Simulation summary

According to r²SCAN, Ca2 Cu3 Ge2 (#12) has an elastic constant C44 of 39.5 GPa, an elastic constant C55 of 27.2 GPa, an elastic constant C66 of 42.7 GPa, an elastic constant C15 of 1.1 GPa, an elastic constant C25 of -13.0 GPa and an elastic constant C35 of -0.4 GPa.